{"formula": "NaEuTiO₄", "sg": "Cmcm", "xc": "the free ion's multiplets", "free f ion's effective moment at 300 K [μB]": 3.1}